Relaxed structures from a DFT study of Ga on Hf's site near the interface of amorphous HfO2 on amorphous InGaZn4O7

They can include metastable forms and reference structures, such as a clean host or a free molecule. Learned potentials proposed many of the starting structures, and made any amorphous part.

A periodic cell (Ga23Hf79In22O314Zn88, charge +1), relaxed in HSE06:
526
Lattice="11 11 0 -11 11 0 0 0 26.5684" pbc="T T T"
O -6.585 8.617 0.042
O 5.016 8.815 0.266
O 3.091 6.666 0.634
O 0.067 7.147 0.581
O 2.944 17.48 0.61
O -0.094 18.172 0.576
In 1.43 2.539 0.846
O -4.19 8.978 0.854
O -1.228 9.496 0.871
O 9.431 9.535 0.912
In 1.503 13.547 0.866
Zn -0.097 21.844 0.949
Zn 0.219 10.793 1.046
Zn -3.642 7.117 1.072
O -9.212 10.022 1.117
Zn -3.697 17.911 1.133
O 6.126 8.605 1.176
O -4.834 5.598 1.286
Zn -8.181 8.414 1.27
O -4.906 16.406 1.326
O 1.446 4.529 1.433
O 1.979 10.004 1.43
Zn -5.083 12.732 1.377
Zn 5.849 12.952 1.442
O 1.286 15.513 1.448
In -2.978 10.491 1.548
O -5.883 10.945 1.452
Zn 2.782 8.342 1.61
In 7.495 10.448 1.558
Zn 4.381 16.988 1.925
O -0.184 1.608 1.995
Zn 4.388 5.949 2.028
Zn -7.747 11.051 2.037
O -0.106 12.58 2.009
O 5.364 11.218 2.095
O 7.778 12.451 2.139
Zn -0.829 7.886 2.188
Zn 3.433 11.073 2.175
Zn -0.961 18.993 2.196
O -3.153 12.395 2.277
Zn -5.468 9.176 2.4
O -8.439 12.825 2.454
O 2.64 12.855 2.492
O -5.608 14.079 2.625
O 5.276 14.431 2.553
Ga -1.768 2.334 2.728
O -2.149 4.109 2.698
Zn -4.116 4.436 2.702
O -6.805 7.864 2.732
O -2.135 15.085 2.691
Zn -4.119 15.245 2.72
O -2.638 18.176 2.737
O -2.576 7.227 2.77
Ga -1.682 13.337 2.756
O 4.049 7.673 2.97
Zn 1.434 5.122 3.223
Zn 5.379 8.962 3.177
Zn 1.417 16.203 3.207
O -3.993 9.942 3.54
O 3.435 5.294 3.642
O 7.05 9.829 3.609
O 3.391 16.512 3.619
Zn 0.917 1.815 3.694
O 0.08 6.46 3.677
Zn 0.99 12.821 3.726
In -7.309 14.125 3.724
O 0.052 17.479 3.697
In 3.673 14.286 3.75
O -0.776 9.139 3.923
O -7.098 10.58 3.925
O -0.734 20.141 3.933
In -1.991 5.683 4.134
O 3.967 10.369 4.074
Zn 5.687 11.387 4.15
In -2.02 16.688 4.116
O 1.65 3.481 4.418
Zn -2.847 8.645 4.392
Zn -5.294 11.201 4.367
O 1.675 14.547 4.415
Ga 3.687 18.191 4.431
O -1.121 1.842 4.475
O -1.039 12.847 4.491
O -3.949 4.884 4.634
O 2.097 8.29 4.638
Zn 8.265 8.758 4.634
O -3.97 15.847 4.614
O 2.178 19.347 4.614
Ga 3.478 6.897 4.726
Zn -0.89 10.916 4.72
Zn 10.125 10.924 4.715
Ga 0.32 7.906 4.81
Ga 0.395 18.905 4.798
O 4.951 13.109 5.002
O -9.766 11.305 5.097
O 1.258 11.27 5.099
O -6.057 13.047 5.073
Ga 2.666 9.951 5.225
Ga -8.289 10.055 5.161
Zn -4.702 14.344 5.505
Zn 6.318 14.374 5.508
O -5.962 7.434 5.628
O 5.015 7.407 5.631
O -2.747 7.185 5.662
O -2.775 18.156 5.684
Zn 0.995 4.639 5.895
O -1.001 4.938 5.868
Zn 0.947 15.635 5.927
O -1.045 15.913 5.861
Zn -1.487 3.033 6.078
Zn -4.525 6.156 6.082
O -2.126 10.42 6.116
O 8.853 10.354 6.082
Zn -1.482 14.016 6.089
Zn -4.54 17.137 6.053
O 2.372 6.032 6.222
O 5.963 10.832 6.273
O -5.009 10.848 6.352
O 2.181 16.99 6.477
O 0.047 7.896 6.62
O -0.004 18.912 6.58
Ga 1.149 1.346 6.652
Ga 1.165 12.301 6.664
Zn 4.651 12.256 6.723
O -3.276 13.407 6.737
O 7.719 13.39 6.704
Zn -5.677 8.994 6.757
Zn 5.294 8.966 6.789
Zn -6.375 12.26 6.796
O 0.407 2.981 6.927
O 3.226 9.434 6.936
O -7.651 9.639 6.857
Ga -3.353 11.503 6.939
Ga 7.61 11.468 6.892
O 0.415 13.933 6.932
O -5.661 15.525 6.903
O 5.32 15.535 6.899
In -1.583 6.542 7.331
In -1.583 17.521 7.326
Zn -0.876 9.549 7.362
O 2.843 12.076 7.387
O -8.203 12.179 7.44
Zn -0.848 20.55 7.387
Zn 3.678 5.269 7.52
Zn 3.637 16.253 7.5
Zn 1.973 7.665 7.587
O 0.067 0.287 7.703
O 0.115 11.235 7.734
Zn 1.788 18.475 7.711
O -3.397 5.512 7.995
O -3.379 16.501 8.024
O -4.709 8.323 8.354
O 6.246 8.32 8.392
In -4.439 14.661 8.433
In 6.54 14.651 8.427
Ga -8.357 10.441 8.464
Ga 2.639 10.434 8.514
O -5.79 13.031 8.509
O 5.224 12.998 8.465
Zn 0.603 3.885 8.721
O -0.346 5.575 8.742
O -1.684 8.379 8.741
O -3.348 11.249 8.748
O 7.656 11.223 8.703
Zn 0.634 14.874 8.718
O -0.297 16.59 8.727
O 3.454 6.861 8.778
O -1.643 19.377 8.764
O 1.422 20.069 8.814
O 2.566 4.148 8.933
O 1.444 9.064 8.919
O 2.595 15.108 8.939
O 3.452 17.876 8.912
Zn -7.72 13.349 9.213
Zn 3.323 13.327 9.204
Ga 0.231 0.914 9.435
Zn -6.404 8.338 9.472
Ga 0.237 11.91 9.454
In -4.273 6.445 9.622
Zn 4.554 8.297 9.636
O -6.831 10.242 9.604
O 4.178 10.233 9.632
Zn -5.287 11.544 9.615
Zn 5.74 11.507 9.585
In -4.272 17.481 9.613
O -0.325 2.58 9.821
In -3.367 9.342 9.809
In 7.686 9.335 9.815
O -8.979 11.736 9.84
O 2.04 11.785 9.825
O -0.329 13.58 9.812
O 5.353 15.878 10.037
O -5.667 15.929 10.058
In -0.167 8.921 10.25
In -0.09 19.944 10.309
In 3.288 5.545 10.447
O -0.915 10.873 10.38
O 10.085 10.886 10.376
Zn -2.765 12.348 10.438
Zn 8.275 12.345 10.406
O -3.664 14.12 10.413
O 7.377 14.111 10.389
Ga -0.742 5.914 10.476
In 3.306 16.478 10.473
Ga -0.721 16.926 10.461
O -2.586 6.099 10.895
O -4.956 7.977 10.856
O 6.202 8.041 10.908
O -2.566 17.114 10.87
O -6.97 13.11 11.05
O 4.083 13.094 11.038
O 0.448 7.156 11.101
O -4.132 10.993 11.094
O 6.927 11.007 11.077
O 0.532 18.128 11.057
Zn 5.587 14.331 11.371
Zn -5.462 14.366 11.369
O -2.113 8.875 11.483
In -7.676 10.981 11.54
In 3.343 11.016 11.546
O -2.028 19.873 11.499
Zn -2.565 4.244 11.639
O 3.719 7.314 11.597
Zn -2.578 15.268 11.622
O -0.544 4.553 11.718
O -0.576 15.56 11.708
Zn -0.239 2.615 11.779
Zn -0.236 13.632 11.769
O -9.406 9.801 11.94
O 1.591 9.923 11.987
Zn 2.009 8.057 12.101
O 2.299 15.605 12.095
O 3.716 17.886 12.111
O 2.403 4.71 12.165
Zn -1.573 10.62 12.24
Zn 9.418 10.629 12.249
Zn 2.056 18.947 12.169
O -1.925 12.599 12.289
O 9.084 12.607 12.31
Zn -8.258 13.701 12.415
Zn 2.761 13.686 12.416
Zn -2.723 18.39 12.521
Zn -2.689 7.38 12.555
Ga -5.831 7.941 12.578
Ga 5.162 8.017 12.571
O -6.297 9.721 12.581
O 4.754 9.822 12.625
Zn -4.644 10.784 12.948
Zn 6.422 10.828 12.938
O 1.032 1.849 12.981
O 1.02 12.887 12.992
Zn 0.573 5.491 13.075
Zn 0.563 16.446 13.069
O -5.858 14.995 13.203
O 5.165 15.024 13.168
O -4.45 7.038 13.433
O 6.51 7.014 13.4
O -7.24 11.927 13.461
O 3.716 12.008 13.46
O -2.795 4.116 13.569
O -2.812 15.099 13.553
Zn 3.501 16.149 13.616
O 1.456 7.166 13.727
Zn -9.94 10.856 13.701
Zn 1.047 10.904 13.708
Zn 3.483 4.975 13.812
O -4.451 12.609 13.809
O 6.57 12.643 13.792
O 1.388 18.122 13.785
O -1.416 6.672 13.88
O -0.8 9.984 13.877
Ga -2.727 13.273 13.858
Ga 8.301 13.291 13.891
O -1.471 17.671 13.88
O -0.785 20.985 13.887
Zn -4.489 5.094 13.986
Zn -4.498 16.083 13.962
Zn -0.228 8.142 14.307
O -3.84 9.605 14.299
O 7.199 9.581 14.254
Zn -0.262 19.118 14.324
O 2.937 3.14 14.438
O 2.975 14.251 14.429
O -0.045 4.299 14.642
O 4.501 8.154 14.631
Zn -6.916 10.253 14.617
Zn 4.073 10.306 14.584
O -0.061 15.287 14.646
O -6.477 8.215 14.749
Hf -6.183 13.206 14.708
Hf 4.827 13.276 14.669
O -8.804 9.726 14.903
O 2.208 9.76 14.92
Hf 1.095 2.674 15.009
Hf 1.156 13.722 14.989
O -1.703 12.532 15.188
O 9.372 12.572 15.203
Hf -1.719 16.267 15.342
Hf -1.696 5.276 15.362
Hf 2.582 7.728 15.401
Hf -2.257 10.343 15.376
Hf 8.756 10.325 15.369
O 3.13 16.779 15.448
Hf 2.576 18.724 15.43
O 3.061 5.755 15.52
Hf 6.519 7.844 15.487
Hf -4.488 7.86 15.537
O -3.707 5.913 15.62
O -10.011 11.836 15.606
O 0.977 11.887 15.604
O -3.73 16.894 15.601
O -6.221 11.681 16.048
O 4.773 11.713 15.997
O 5.145 14.794 16.045
O 0.644 7.951 16.127
O -2.521 8.363 16.116
O -5.919 14.77 16.062
O -2.525 19.35 16.099
O -2.802 14.772 16.243
O 0.643 18.967 16.161
O -2.767 3.778 16.254
O 7.531 11.508 16.471
O -0.738 10.016 16.611
O -3.454 11.468 16.57
O -0.762 21.007 16.643
O 1.809 3.295 16.826
O 1.849 14.33 16.822
O 5.858 9.124 16.929
Hf -9.69 10.273 16.882
Hf 1.319 10.292 16.858
O -5.588 6.581 17.029
O 5.409 6.582 17
O -5.115 9.108 17.032
O -1.157 6.043 17.149
Hf 3.415 15.635 17.11
O -1.177 17.032 17.129
Hf 3.372 4.605 17.19
O 2.906 8.748 17.185
O -8.1 8.765 17.207
Hf -2.255 13.074 17.228
Hf 8.745 13.063 17.244
Hf -4.374 4.745 17.383
Hf -0.902 8.061 17.444
Hf -4.4 15.715 17.371
Hf -0.908 19.039 17.458
Hf 5.862 11.088 17.613
Hf -5.138 11.069 17.692
O -0.737 3.516 18.114
O -9.045 11.683 18.104
O 1.965 11.703 18.072
O -0.732 14.51 18.054
Hf -6.516 7.933 18.197
Hf 4.495 7.931 18.159
O -0.804 1.04 18.289
O -0.833 12.038 18.304
O -3.738 13.865 18.341
O 7.276 13.917 18.343
O 2.993 17.219 18.312
O 3.013 6.223 18.362
Hf 0.923 2.294 18.536
Hf 0.931 13.304 18.51
O -6.092 15.256 18.524
O 4.911 15.282 18.501
O 0.339 9.393 18.635
O 0.314 20.396 18.664
O -3.285 5.849 18.78
O -3.303 16.823 18.755
O -2.228 8.67 18.924
O 4.778 9.882 18.921
O 7.567 11.358 18.91
O -2.26 19.673 18.896
O -6.27 9.881 18.985
O -3.484 11.284 19.029
O 2.358 3.8 19.21
Hf -1.413 5.112 19.215
O -5.902 12.484 19.233
O 5.101 12.498 19.159
O 2.344 14.789 19.218
Hf -1.423 16.08 19.186
O 0.322 17.858 19.342
O 0.355 6.864 19.379
Hf -1.613 10.605 19.579
Hf 9.388 10.603 19.561
O -5.348 7.429 19.838
O 5.644 7.409 19.806
Hf 1.895 5.682 20.109
Hf -6.79 14.212 20.116
Hf 4.208 14.229 20.076
Hf 1.877 16.674 20.064
Hf -3.323 18.633 20.236
Hf -3.308 7.661 20.282
Hf -3.767 12.978 20.326
Hf 7.236 13.009 20.273
O -2.342 3.668 20.423
Hf 1.094 8.757 20.359
O -2.321 14.619 20.386
Hf 1.07 19.745 20.377
O 0.661 2.003 20.549
O 2.422 10.306 20.543
Hf 4.374 10.97 20.502
O 0.664 12.977 20.517
O 2.784 7.573 20.647
O -8.587 10.27 20.647
Hf -6.633 10.96 20.584
O 2.775 18.563 20.612
O -0.029 15.656 20.717
O -0.017 4.682 20.764
O 9.004 12.142 20.81
O -1.951 6.422 20.948
O -1.989 12.114 20.862
O -1.991 17.378 20.922
O -0.083 10.327 21.059
O -5.076 14.407 21.119
O 5.915 14.389 21.114
O -0.106 21.34 21.064
O 3.609 4.994 21.2
O -7.657 12.647 21.222
O 3.369 12.658 21.172
O 3.584 15.989 21.188
O -2.593 9.51 21.305
O 8.383 9.522 21.259
O 6.217 11.487 21.308
O -4.817 11.507 21.427
Hf -0.972 2.735 21.581
Hf 4.721 7.39 21.648
Hf -0.945 13.721 21.563
Hf -6.275 7.386 21.672
O 4.765 9.438 21.813
Hf 1.63 11.704 21.841
O -6.251 9.434 21.914
Hf -9.42 11.691 21.873
O -4.241 7.979 22.147
O 0.027 7.999 22.104
O 6.761 7.957 22.096
O -0.043 18.975 22.071
O 1.403 16.943 22.308
O 1.456 5.969 22.365
Hf -0.709 5.895 22.465
Hf -0.759 16.881 22.451
O -5.209 5.889 22.628
Hf 6.678 10.027 22.571
O 5.766 5.888 22.657
Hf -4.351 10.033 22.701
O -3.132 13.518 22.675
O 7.881 13.508 22.696
Hf -1.067 9.855 22.85
O -0.163 1.185 22.945
Hf -1.046 20.856 22.886
O 1.829 3.316 23.05
O 1.742 9.757 23.013
O -0.108 12.137 22.955
O 1.744 14.253 22.962
Hf -4.42 15.069 22.973
Hf 6.572 15.071 22.957
O -9.512 9.735 23.104
Hf 2.948 15.69 23.124
O -0.65 3.938 23.212
Hf 3.051 4.745 23.17
O -0.689 14.936 23.187
O -2.67 5.484 23.431
O 3.614 7.253 23.36
O 3.569 18.281 23.35
Hf 1.606 7.763 23.491
O 8.306 10.874 23.532
O -2.702 16.507 23.458
Hf 1.531 18.698 23.485
O -2.665 10.86 23.587
O -6.321 14.497 23.648
O 4.636 14.533 23.63
O -2.076 8.246 23.802
O -8.704 11.981 23.836
O 2.423 12.025 23.794
O -2.159 19.286 23.791
O 5.729 11.689 24.042
Hf -3.827 7.079 24.084
Hf -3.869 18.1 24.052
O -5.235 11.581 24.212
O 5.931 8.885 24.347
Hf 0.569 2.484 24.486
O -4.855 8.895 24.474
Hf 0.568 13.47 24.497
O -0.056 17.749 24.503
O 0.098 6.733 24.552
Hf -3.222 12.501 24.64
Hf 7.761 12.489 24.606
O -0.07 9.593 24.728
Hf -6.963 12.886 24.823
Hf 4.101 12.941 24.837
O 2.433 16.688 24.835
Zn -1.841 4.13 24.893
O 2.647 5.714 24.945
O 7.191 14.577 24.943
Zn -1.833 15.116 24.887
O -0.288 20.738 24.864
Hf 1.938 10.479 25.006
O -3.784 14.573 24.967
O -1.481 2.107 25.126
Hf -9.189 10.429 25.143
O -1.426 13.087 25.1
O -5.362 6.142 25.224
O 5.659 6.127 25.262
O 2.418 8.513 25.285
O 2.135 19.384 25.295
Hf -7.076 7.136 25.434
Hf 4.056 7.25 25.466
Ga 5.545 10.315 25.519
O 2.421 2.9 25.623
O 2.426 13.909 25.605
Hf -1.082 8.088 25.667
O -7.309 11.027 25.711
O 3.808 11.023 25.746
O 0.007 15.124 25.724
Hf -1.205 19.148 25.691
O 0.029 4.134 25.757
O -2.735 6.97 25.907
O -2.924 18.157 25.948
Hf -5.411 10.195 26.001
O 0.758 0.949 26.056
O 0.875 11.888 26.054
O 7.073 11.138 26.189
Zn -5.112 15.346 26.231
Zn 5.957 15.443 26.236
O -3.706 11.406 26.315
O -5.883 13.556 26.341
Hf 1.172 5.662 26.366
O 5.151 13.648 26.357
Hf 1.061 16.699 26.386
